Q: What does CHGNet 0.3.0 (machine-learned potential) give for the (10-10) Nb2IrAl3 surface (#194) (13.4 Å slab)?
A: The surface energy γ is 1.1 J/m2.

Q: What does DFT (PBEsol) give for WPt2 (#63)?
A: The atomic volume is 15 Å^3/atom.

Task: estimate the HSE06 hybrid DFT result for Ca2AlTaO6 (#14).
Answer: cell length a 5.360 angstrom, length of lattice vector b 5.422 angstrom and c lattice constant 9.297 angstrom

Q: What does DFT (PBEsol) give for Mg4NiCu (#124)?
A: The atomic volume is 17 Å^3/atom.

Q: What does PET-OMat-S (machine-learned potential) give for MgZrCo2 (#225)?
A: The bulk modulus B_0 is 128 GPa.

Task: estimate the HSE06 hybrid DFT result for Pb on the In site (PbIn) (site 1 of 6) in ordered In0.75Al0.25N (#156) (site fraction 1/18).
Answer: calculated largest E_g near the Fermi energy 0.495 eV and calculated energy separation between the highest filled and lowest empty states 0.000 eV

Q: What does DFT (PBEsol) give for Hf2Zn2Ga (P4/mbm) (remark: without LO-TO splitting)?
A: The highest Γ-point phonon frequency is 254 1/cm.

Q: What does HSEsol give for the (100) surface of Cs5H4Br (C2/m) (13.2 Å film)?
A: The conduction band minimum below the vacuum level is 0.6 eV.

Task: estimate the DFT-LDA result for In substituting for Sn in Cu3Sn2Bi (P63/mmc) (1 in 12).
Answer: N(E) within ~0.4 eV of E_F 0.383 states/eV per atom

Q: What does r2SCAN meta-GGA give for a neutral Sn vacancy defect (VSn) in La3RhPt2Sn3 (#157) (27-atom simulation cell)?
A: The N(E) within ~0.4 eV of E_F is 0.484 states/eV per atom.

Task: estimate the PBEsol+D3(BJ) result for Cs2MgSnTe4 (I-42m) (remark: doubtful: it includes the strain energy of another functional's geometry).
Answer: formation energy from the elements -0.8 eV per atom

Q: What does r2SCAN meta-GGA give for Ni5Zn2As (#139)?
A: The N(E) within ~0.2 eV of E_F is 0.749 states/eV per atom.

Q: What does HSEsol give for a sheet of Y2CI2 (R-3m) (2 layers)?
A: The calculated E_g^dir is 1.553 eV.

Task: estimate the DFT-LDA result for a neutral Cl interstitial (Cl_i) in CsPbBiCl6 (#149) (27-atom simulation cell) (remark: doubtful).
Answer: total spin moment per cell 0.000 μB and largest on-site spin moment 0.000 μB

Q: What does DFT (PBEsol) give for Nb2Ru7Al5 (#10) (remark: doubtful: the average over energy may be far from the value at the Fermi level itself, and can even change the other way)?
A: The N(E) within ~0.4 eV of E_F is 0.520 states/eV per atom.

Task: estimate the r2SCAN meta-GGA result for a neutral Ba interstitial (Ba_i) in BaAu2GeSn (#129) (30-atom simulation cell).
Answer: N(E) within ~0.4 eV of E_F 0.371 states/eV per atom